Computed values

Pb2ZnSSe2 (P-3m1, #164) by DFT-HSE06 => enthalpy of formation -0.54 eV atom⁻¹
SrPt2B2C (I4/mmm, #139) by DFT-r2SCAN => enthalpy of formation -0.58 eV atom⁻¹
In2Ga2P3Sb (Amm2, #38) by DFT-r2SCAN => enthalpy of formation -0.32 eV atom⁻¹
WPtAl (P4/nmm, #129) by DFT-r2SCAN => enthalpy of formation -0.33 eV atom⁻¹
CuInGeTe3Se (P1) by DFT-HSE06 => enthalpy of formation -0.31 eV atom⁻¹
BaPtS6 (P-1, #2) by MS0 => enthalpy of formation -0.65 eV atom⁻¹
LaZrTaO6 (P-31c, #163) by DFT-r2SCAN => enthalpy of formation -3.54 eV atom⁻¹
Pt5In (P-62m, #189) by DFT-r2SCAN => enthalpy of formation -0.23 eV atom⁻¹
LuCuSnS3 (P2_1/m, #11) by PET-OMAD-S (machine-learned potential) => enthalpy of formation -1.02 eV atom⁻¹
Eu6STe5 (C2/m) by MACE-MPA-0 (machine-learned potential) => enthalpy of formation -1.76 eV atom⁻¹
Sr2Ca (R-3m, #166) by r2SCAN+SOC => enthalpy of formation 0.03 eV atom⁻¹
TaAgGa2 (P4/mmm) by rSCAN => enthalpy of formation -0.06 eV atom⁻¹
AgCuAl2Te4 (I-42m, #121) by optB88-vdW => enthalpy of formation -0.35 eV atom⁻¹
Zr2TiNbN4 (I4/mmm, #139) by mBEEF (remark: doubtful: it includes the strain energy of another functional's geometry) => enthalpy of formation -1.59 eV atom⁻¹
LaY2Rh3C6 (C2) by SevenNet-l3i5 (machine-learned potential) => enthalpy of formation -0.39 eV atom⁻¹
BeHg3S4 (I-42m, #121) by WC (remark: doubtful: it includes the strain energy of another functional's geometry) => enthalpy of formation -0.41 eV atom⁻¹
iridium monoboride (IrB) (P6_3/mmc, #194) by DFT-PBEsol => enthalpy of formation -0.22 eV atom⁻¹
Ga3Al2As4Sb (R3m, #160) by vdW-DF-cx (remark: doubtful: it includes the strain energy of another functional's geometry) => enthalpy of formation -0.32 eV atom⁻¹
BiSb3Se2Te4 (Pm) by HSE06+D3(BJ) => enthalpy of formation -0.23 eV atom⁻¹
CaAg2In (Fm-3m, #225) by TPSS => enthalpy of formation -0.28 eV atom⁻¹
PbSi6C7 (R3m, #160) by PET-OMAD-S (machine-learned potential) => enthalpy of formation 0.11 eV atom⁻¹
KRbNa2ZrTe4 (P2, #3) by DFT-r2SCAN => enthalpy of formation -1.15 eV atom⁻¹
K3SbS2Se2 (Fmm2, #42) by DFT-r2SCAN => enthalpy of formation -1.06 eV atom⁻¹
B2Al2N3As (Pmm2, #25) by SevenNet-l3i5 (machine-learned potential) (remark: doubtful: it relaxed to a cell whose proportions differ from the given one's by over 8%) => enthalpy of formation -0.60 eV atom⁻¹
ordered Ta0.5Nb0.5Mo (P4/mmm, #123) by rSCAN => enthalpy of formation -0.17 eV atom⁻¹
Hg4O2TeS (Cm, #8) by SCAN (remark: doubtful: it includes the strain energy of another functional's geometry) => enthalpy of formation -0.14 eV atom⁻¹
HfCo2Cu (P4/mmm) by DFT-PBEsol => enthalpy of formation -0.24 eV atom⁻¹
NaLaHf2O6 (R3) by SevenNet-l3i5 (machine-learned potential) => enthalpy of formation -3.28 eV atom⁻¹
BiInSb2Se6 (R3m) by OFR2 (remark: doubtful: it includes the strain energy of another functional's geometry) => enthalpy of formation -0.39 eV atom⁻¹
YAgS2 (P3m1, #156) by RPA@r2SCAN => enthalpy of formation -1.62 eV atom⁻¹
YCu2As2 (P-3m1) by LAK => enthalpy of formation -0.66 eV atom⁻¹
YBiO4 (C2/c) by DFT-r2SCAN => enthalpy of formation -2.21 eV atom⁻¹